We ran DFT-PBEsol on Rh-site Ta impurity at the edge dislocation (b = 1/2⟨110⟩) in Rh [Fm-3m] (slip vector 1/2⟨110⟩ on (111), line sense along ⟨112⟩, one defect per 9.3 Å of dislocation length) and found that its Ta nearest-neighbour distance at the dislocation core is 2.63 angstrom, its Loewdin partial charge of the tantalum atom at the dislocation core is 0.26 e, its lowest-energy site to core center distance is 4.3 angstrom and its ΔV/V (Voronoi) of its most favorable site in the clean core is 4.8 %.